First-principles data

With DFT-r2SCAN, we obtain for Y2Mg4C3Se in P-1, no. 2 a net magnetization of 0.00 Bohr magnetons per atom.
With DFT-PBEsol, we obtain for LaFeGa2Al4 in P4/mmm, no. 123 a modulus of rigidity of 59 GPa and a Young's modulus E of 146 GPa.